PBEsol predicts that InAu2Sb(11-20) surface (R-3m, rhombohedral) (t_film = 8.3 Å) has a surface energy of 0.6 J/m². r2SCAN predicts that a Fe-for-Pt substitution (Fe(Pt)) in Pt2Cu2Al (R-3m, rhombohedral) (1-in-14 replacement) has a density of states within about 0.4 eV of the Fermi level of 0.515 states/eV per atom, a spin polarisation near the Fermi level of -6.81 %, a net spin moment of the cell of 4.244 μB and a largest spin moment on one atom of 3.492 μB. PBEsol gives a W-for-Si substitution (W(Si)) in Y5Si3 (P63/mcm, hexagonal) (1-in-12 replacement) a substitution energy of 3.8 eV. HSE06 gives a (110) film of NbWMo (about 8 Å thick ({10-10} on the underlying hexagonal axes), with Co for the outermost W) a work function of 3.7 eV. PBEsol predicts that Ru3Ga2Al(010) surface (Cmmm, orthorhombic) (t_film = 6.3 Å) has a surface energy of 2.0 J/m². r2SCAN gives RuCo2GeSi2(110) surface (P4mm, tetragonal) (t_film = 4.1 Å) (remark: doubtful) a work function of 4.7 eV. HSEsol predicts that Hf2NiSi2(010) surface (C2/m, monoclinic) (t_film = 5.8 Å) has a work function of 4.3 eV. WC gives SrCuGe(11-20) surface (P-6m2, hexagonal) (t_film = 12.5 Å) (remark: doubtful: it includes the strain energy of another functional's geometry) a surface energy of 1.0 J/m². r2SCAN+rVV10 predicts that a neutral Zr-on-Co antisite in Hf2Zr2Co2In5 (P2/m) (33-atom cell) has a density of states within about 0.4 eV of the Fermi level of 0.567 states/eV per atom. TM predicts that a freestanding sheet of HfTaS3Se (Pm, monoclinic) (layer count 1) (remark: doubtful: it includes the strain energy of another functional's geometry) has a formation energy of -1.3 eV per atom. r2SCAN gives MnRu5Al4 (P4/mmm, tetragonal) a magnetic moment of 0.2 μB per atom. r2SCAN predicts that a Ta-for-Nb substitution (Ta(Nb)) (14-fold site) in Nb8N (P42/mnm, tetragonal) (1-in-32 replacement) has a lattice constant a of 9.604 Å, a lattice constant c of 3.263 Å, a mean distance from the doped site to its nearest neighbour of 2.068 Å and a change in volume per atom of 0.006 %. PBEsol gives a (100)-cut slab of CoPt2Ni (~9 Å thick ({110} of the parent tetragonal lattice), outermost Pt replaced by Ru) a magnetic moment of 1.0 μB per atom. r2SCAN+D3(BJ) predicts that Pt2Pd7 (P-31m) has a volume of 15 Å³ per atom. r2SCAN predicts that La6RuTe5(100) surface (C2/m, monoclinic) (t_film = 11.0 Å) has a surface energy of 0.8 J/m². r2SCAN predicts that a W-for-vanadium substitution (W(V)) (14-fold site) in V2Ru3Fe3 (R3m, rhombohedral) (1-in-8 replacement) (remark: doubtful: it includes the strain energy of another functional's geometry) has a substitution energy of 0.8 eV.